Simulation summary

DD-PBE0 on HSE06 geometries gives Al incorporated on the Si sublattice complexed with a F interstitial in 4H-carborundum (4H polytype, charge -1, spin 1/2, on the hexagonal site of Si, about C1 symmetry, nucleus: Si with 1 F at 1.83 Å and 4 C at 1.90 to 1.93 Å, 1.9 Å from the atom with the most spin) (remark: this charge is never the stable one; the isotropic part lacks core polarization) an isotropic part of the ²⁹Si hyperfine tensor of 19.3 MHz and an A_dip(²⁹Si) (A∥ = A_iso + 2A_dip) of 0.75 MHz.
r2SCAN on HSE06 geometries gives substitutional Sn complexed with a Ni interstitial in diamond cubic elemental silicon (space group #227) (charge +1, spin 1/2, about Cs symmetry, nucleus: Si with 4 Si at 2.34 to 2.47 Å and 1 Ni at 2.37 Å, 2.37 Å from the atom with the most spin, mean of 2 alike) (remark: sensitive to the k-mesh; the isotropic part lacks core polarization) an isotropic part of the ²⁹Si hyperfine tensor of 3.09 MHz and an A_dip(²⁹Si) (A∥ = A_iso + 2A_dip) of -2.51 MHz.
DD-PBE0 on HSE06 geometries predicts that Ga incorporated on the Si sublattice complexed with a H interstitial in zinc-blende SiGe (an ordered alloy, charge -1, spin 1/2, about Cs symmetry, nucleus: Si with 1 H at 1.58 Å and 3 Ge at 2.37 Å, with the most spin) (remark: this charge is never the stable one; probably depends on the cell's size; the isotropic part lacks core polarization) has an isotropic part of the ²⁹Si hyperfine tensor of -55.0 MHz and an A_dip(²⁹Si) (A∥ = A_iso + 2A_dip) of -15.1 MHz.
r2SCAN on HSE06 geometries predicts that C on O's site next to interstitial Cu in alpha-quartz SiO2 (space group P3221) (charge +2, spin 1/2, about C1 symmetry, nucleus: Si with 3 O at 1.57 to 1.68 Å and 1 C at 1.84 Å, 1.84 Å from the atom with the most spin) (remark: may be spin-contaminated; the isotropic part lacks core polarization) has an isotropic part of the ²⁹Si hyperfine tensor of 32.5 MHz and an A_dip(²⁹Si) (A∥ = A_iso + 2A_dip) of -1.58 MHz.
PBEsol on HSE06 geometries predicts that a Rh interstitial in β-trisilicon tetranitride (charge +2, spin 1/2, about Ci symmetry, nucleus: Si with 4 N at 1.72 to 1.80 Å, 3.45 Å from the atom with the most spin, mean of 2 alike) (remark: the isotropic part lacks core polarization) has an isotropic part of the ²⁹Si hyperfine tensor of 0.92 MHz and an A_dip(²⁹Si) (A∥ = A_iso + 2A_dip) of -0.25 MHz.